Calculated properties

InGaZnO4 quenched into the amorphous state at 3 K ps⁻¹, Ga atom (bonded to 4 O; 3.90 Å from the defect) at interstitial H (charge -1; as a hydroxyl; nearest metals Zn at 2.5 Å, Zn at 2.6 Å, Ga at 2.7 Å, Zn at 2.8 Å and Ga at 3.2 Å) by LAK on r2SCAN geometries (remark: such values missed their lab check; a learned potential made the glass; metals trap two of the electrons, and in HSE06 such forms are almost never as stable as charge +1; includes a lasting rearrangement of the glass) -> ⁷¹Ga C_Q 16.2 MHz